Simulation summary

GGA-PBEsol gives the band of the Si-O stretch of O bonded to Hf and Si (mixed with the Hf-O stretch of O bonded to Hf and Si; one mode per cell) at the reacting site before the step Hf-O-H* + SiH3(NiPr2) → Hf-O-SiH3* + HNiPr2 (earlier: HfCl4 binds at O-H and loses Cl as HCl, then H2O replaces the grafted group's Cl with OH, releasing HCl (three times)) on α-cristobalite SiO2(101) with a single-silanol density of 4.9 nm⁻² (simulation cell of 1.6 nm²) (remark: not checked against measurements; rough, from few k-points) an infrared intensity (per cell, summed over both in-plane directions) of 34 km/mol. r2SCAN+rVV10 gives the band of the Si-Si stretch of SiH3 bonded to Si (mixed with the motion of the slab's own bonds; one mode per cell) at the reacting site after the step Si2H6(g) → Si2H5* + H* (at the two atoms of one dimer (bare Si and bare Si)) on otherwise hydrogen-saturated 2×1 silicon (001) surface (simulation cell of 2.4 nm²) (remark: not checked against measurements; this method's intensities are noisy on Si and Ge, and weak ones by twofold or more; the product may have lower forms) an infrared intensity (per cell, field normal to the surface) of 0.1 km/mol. GGA-PBEsol gives the band of the antisymmetric N-H stretch of weakly hydrogen-bonded NH2 bonded to Si (one mode per cell) at the reacting site after the step N-H* + HfCp(NMe2)3 → N-Hf(C5H5)(NMe2)2* + HNMe2 on (0001) surface of β-Si3N4 bearing 6.0 NH2 and 6.0 NH per square nanometer (simulation cell of 1.5 nm²) (remark: not checked against measurements; the product may have lower forms; rough, from few k-points) an infrared intensity (per cell, summed over both in-plane directions) of 130 km/mol.